Crystal	Space group	System	Functional	Remark	q_max (stable charge states) [e]	Lowest value of q among the stable charge states [e]
rock-salt PbSe	-	substitutional Au impurity at the Pb site	DD-RSH-CAM	this method missed its lab check	0.00	-1
InAl3P4	P-43m	interstitial Fe, an ordered alloy	DFT-HSE06	a lower state may be missing; this method missed its lab check	2	0.00
2H-MoTe₂	-	Au at an interstitial site	DFT-HSE06	a lower state may be missing; a further charge may be stable; this method missed its lab check	1	-1
rhombohedral Bi2Se3	R-3m	Fe on Bi's site	DFT-HSE06	this method missed its lab check	0.00	-1